DFT results

transition-state theory on r²SCAN+rVV10 run on isolated Rh adatom at the A-type step (square microfacet) of Cu(111) (remark: this method missed its lab check on barriers; the adatom is metastable, as it's lower once it enters or rearranges the surface) finished: single-path rate of adatom descent at the step via the hopping mechanism at 25 °C = 0.00068 s⁻¹, single-path rate of adatom descent at the step via the hopping mechanism at 100 °C = 0.93 s⁻¹, single-path rate of adatom descent at the step via the hopping mechanism at 250 °C = 3500 s⁻¹, single-path rate of adatom descent at the step via the hopping mechanism at 400 °C = 330000 s⁻¹
transition-state theory on RPBE with PBEsol's prefactor run on a single Rh adatom at a B step (with a triangular microfacet) of Rh(111) (remark: the same calculation in r2SCAN+rVV10 missed its lab check on barriers) finished: single-path rate of adatom descent at the step via the hopping mechanism at 25 °C = 14000 s⁻¹, single-path rate of adatom descent at the step via the hopping mechanism at 100 °C = 580000 s⁻¹, single-path rate of adatom descent at the step via the hopping mechanism at 250 °C = 4.2e+07 s⁻¹, single-path rate of adatom descent at the step via the hopping mechanism at 400 °C = 4.5e+08 s⁻¹